Simulation summary

UCo2AsN (Cmcm), (112) surface / r²SCAN (remark: on (112), N next to U, H to Co and U) / activation barrier E_a for NH3(ads) dissociation calculated with the r2SCAN functional: 0.88 eV / DFT-r2SCAN transition-state energy for bond cleavage in NH3: -0.07 eV / final-state energy for NH3 dissociation onto adjacent sites (r2SCAN): -1.15 eV